{"compound": "diamond cubic Si", "space_group": "Fd-3m", "system": "S on Si's site, charge +1, spin 1/2, about C3v symmetry, nucleus: Si with 4 Si at 2.35 to 2.37 Å, 3.76 Å from the atom with the most spin, mean of 6 alike", "method": "r²SCAN on HSE06 geometries", "remark": "the isotropic part lacks core polarization", "²⁹Si Fermi contact term [MHz]": -9.44, "²⁹Si anisotropic HFCC A_aniso (A∥ = A_iso + 2A_aniso) [MHz]": -0.59}
{"compound": "α-quartz SiO₂", "system": "N interstitial defect, charge -2, spin 1/2, about C1 symmetry, nucleus: Si with 4 O at 1.68 to 1.74 Å and 1 N at 1.76 Å, 1.76 Å from the atom with the most spin", "method": "HSE06", "remark": "this charge is never the stable one; the isotropic part lacks core polarization", "²⁹Si Fermi contact term [MHz]": 36.0, "²⁹Si anisotropic HFCC A_aniso (A∥ = A_iso + 2A_aniso) [MHz]": -3.39}
{"compound": "β-Si₃N₄", "system": "substitutional As impurity at the N site, charge -1, spin 1/2, on the N site with 3 Si at a mean 1.74 Å, about C1 symmetry, nucleus: Si with 4 N at 1.71 to 1.74 Å, 3.2 Å from the atom with the most spin", "method": "DD-PBE0 on HSE06 geometries", "remark": "this charge is never the stable one; the isotropic part lacks core polarization", "²⁹Si Fermi contact term [MHz]": -117, "²⁹Si anisotropic HFCC A_aniso (A∥ = A_iso + 2A_aniso) [MHz]": -6.96}
{"compound": "4H-SiC", "space_group": "P6₃mc, No. 186", "system": "substitutional O impurity at the C site paired with a substitutional P impurity at the Si site, 4H polytype, charge +2, spin 1/2, on the hexagonal site of C and the quasi-cubic site of Si, about Cs symmetry, nucleus: Si with 4 C at 1.87 to 1.91 Å, 2.91 Å from the atom with the most spin", "method": "PBEsol on HSE06 geometries", "remark": "the isotropic part lacks core polarization", "²⁹Si Fermi contact term [MHz]": -30.0, "²⁹Si anisotropic HFCC A_aniso (A∥ = A_iso + 2A_aniso) [MHz]": -3.68}
{"compound": "zinc-blende Si₀.₅Ge₀.₅", "space_group": "F4̄3m, No. 216", "system": "C interstitial defect, an ordered alloy, charge +1, spin 1/2, about C2v symmetry, nucleus: Si with 1 C at 1.84 Å and 3 Ge at 2.38 to 2.52 Å, 1.84 Å from the atom with the most spin, mean of 2 alike", "method": "DD-PBE0 on HSE06 geometries", "remark": "sensitive to the k-mesh; rough, as it's sensitive to the k-mesh; the isotropic part lacks core polarization", "²⁹Si Fermi contact term [MHz]": 22.6, "²⁹Si anisotropic HFCC A_aniso (A∥ = A_iso + 2A_aniso) [MHz]": -0.01}